Calculated properties

Boltzmann transport at a constant relaxation time (r2SCAN's bands fitted to HSE06's, with spin-orbit coupling) predicts that Zn13Sb10 in C2 (temperature: 600, bands: hse06) has an intrinsic (undoped) thermoelectric power at 600 K of -155 μV K⁻¹.
Boltzmann transport at a constant relaxation time (r2SCAN's bands fitted to HSE06's, with spin-orbit coupling) gives MgTe in No. 187 an intrinsic (undoped) thermoelectric power at 600 K of -1 μV K⁻¹, a conductivity effective mass at an electron concentration of 10²⁰ cm⁻³ and 600 K of 0.34 m_e, a CRTA Seebeck coefficient α at an n-type carrier density of 10²⁰ cm⁻³ and 600 K of -15 μV K⁻¹, a hole conductivity effective mass m*_c (p = 10²⁰ cm⁻³, T = 600 K) of 0.46 m_e, a Seebeck coefficient at 600 K and a hole concentration of 10²⁰ cm⁻³ in the constant relaxation time approximation of 14 μV K⁻¹ and a complexity factor N_v*K* at an electron doping level of 10²⁰ cm⁻³ and T = 600 K of 3.8.